DFT results

Task: estimate the LAK on r2SCAN geometries result for a Zn atom (with a share of the trapped electrons; neighbours O at 2.02, 2.05 and 2.08 Å; nearest metal Ga at 2.50 Å; 1.48 Å from the defect) at an O vacancy (charge 0; the missing O was bonded to 1 Ga and 2 Zn; nearest metals Ga at 1.5 Å, Zn at 1.5 Å, Zn at 2.2 Å, Ga at 3.2 Å and Ga at 3.6 Å) in non-crystalline InGaZnO4 (remark: such values missed their lab check; a learned potential made the glass).
Answer: ⁶⁷Zn quadrupole coupling constant (C_Q) 27.0 MHz and EFG asymmetry parameter η 0.43

Q: What does r2SCAN+rVV10 give for a C atom (bonded to 3 H and C; one of 2 alike) of intact adsorbed AlMe2(OiPr) on bare Rh(111) (coverage 1.01 per nm²) (remark: partly dissociated, with a bond stretched by over 18%; at best metastable, as a reacted form is lower)?
A: The shortest C–H bond length is 1.09 angstrom, the longest C-H bond distance is 1.10 angstrom, the bond distance R(C–C) is 1.51 angstrom and the height relative to the topmost heavy atom of the surface before adsorption is 3.4 angstrom.

Q: What does RPBE//rev-vdW-DF2 give for an AlCu(110) slab [C2/m, monoclinic] (outer planes as cut: Cu/Al/Cu/Cu at depths of 0.0/0.4/0.6/1.0 Å, axes: 12.1 × 4.1 × 6.9 Å) (remark: not checked against measurements)?
A: The surface formation energy (at mid-range chemical potentials) is 1.34 J/m².

Task: estimate the r2SCAN-D4//ωB97X-D3(BJ) result for the gas-phase dissociative electron attachment e⁻ + WF5(SMe) → WF5⁻ + SMe (remark: not checked against measurements).
Answer: thermodynamic energy threshold E_thr at 0 K 0.52 eV

Task: estimate the HSE06 result for a Zr dopant on an In site in ordered In0.125Al0.875N [Cm, monoclinic] (ordered compound, μi set to the pure elements) (remark: a lower state may be missing; a hybrid suits this metal reservoir poorly; not checked against measurements).
Answer: formation energy with the Fermi level at midgap -3.26 eV, ground-state defect charge for EF − EV = Eg/2 1 e and formation energy (charge +1, Fermi level at VBM) -5.53 eV

Task: estimate the a collision-limit estimate on CCSD(T)//PBE0-D3(BJ) result for the gas-phase reaction SnH3(NEtMe) → SnH2(NEtMe) + H (remark: not checked against measurements).
Answer: log10(k∞,max/s⁻¹) at 200 °C -16.6, log10(k∞,max/s⁻¹) at 300 °C -10.7 and log10(k∞,max/s⁻¹) at 400 °C -6.6

Q: What does r2SCAN+rVV10 give for one He atom in organosilicate glass (SiCOH) with two methyl groups to three Si (modelled as Si27C18O45H54) (at one cell's lowest site, centred 3 Å from the nearest atom of the undisturbed glass, closest contact He to H 3.01 Å, at rest) (remark: the glass is a bond-switching model)?
A: The q_Bader(He) is -0.01 e, the maximum host-atom displacement is 0.02 angstrom and the strain energy stored in the glass is 0.00 eV.

Task: estimate the r2SCAN-D4//ωB97X-D3(BJ) result for the gas-phase ion-pair process e⁻ + HNiPr2 → CH3CHNHCH(CH3)2⁺ + CH3⁻ + e⁻ (parent molecule: diisopropylamine) (remark: not checked against measurements).
Answer: thermodynamic energy threshold E_thr at 0 K 8.39 eV

Task: estimate the transition-state theory on HSE06-D3(BJ)//r2SCAN+rVV10 with a ωB97M-V cluster correction result for the etch step (*Si)(*SiH)2SiH + H2(g) → (*Si)(*SiH)SiH2 + *SiH2 (H2 breaking the Si-Si chain bond) on Si(110), with one H on each top Si atom (1.25 nm² cell) (remark: r2SCAN+rVV10 missed its lab check on barriers).
Answer: log10 of the reaction rate per free site in s⁻¹ from the gas phase at 1 Torr and 25 °C -47.8, log10 of the reaction rate per free site in s⁻¹ from the gas phase at 1 Torr and 250 °C -25.4 and log10 of the reaction rate per free site in s⁻¹ from the gas phase at 1 Torr and 600 °C -13.5

Task: estimate the rev-vdW-DF2//r2SCAN+rVV10 result for the etch step (*O)3Si(OH) + HF(g) → (*O)3SiF + H2O(g) (HF replacing OH) on α-quartz SiO2(10-10) with 7.6 vicinal silanols per nm² (1.31 nm² slab model) (remark: not checked against measurements).
Answer: adsorption energy of the pre-reaction complex (negative if exothermic) -0.63 eV, overall reaction energy (isolated reactants to isolated products) 0.08 eV, relative energy of the adsorbed product state (separated reactants = 0) -0.69 eV and E_des of the gaseous product 0.77 eV

Task: estimate the r2SCAN+rVV10 result for octafluorocyclobutane adsorbed on bare bixbyite Y2O3(111) (molecular adsorbate, areal density 0.52 nm⁻²).
Answer: net Bader charge of the adsorbate -0.06 e and adsorbate-induced shift of the vacuum level -0.33 eV

Q: What does transition-state theory on RPBE//r2SCAN+rVV10 give for the reaction AsH2C(CH3)3(g) → AsHC(CH3)3* + H* (dissociative adsorption; AsHC(CH3)3 goes to the Si atom and H to the Ge atom) at the two atoms of one dimer (bare Si and bare Ge) on otherwise H-covered Si(001)-2×1 (2.36 nm² cell) (remark: r2SCAN+rVV10 missed its lab check on barriers)?
A: The log10 of the rate constant in s⁻¹ from the adsorbed state at 400 °C is 9.2, the log10 of the rate constant in s⁻¹ from the adsorbed state at 600 °C is 10.1, the log10 of the rate constant in s⁻¹ from the adsorbed state at 800 °C is 10.6 and the log10 of the rate constant in s⁻¹ from the adsorbed state at 1000 °C is 11.0.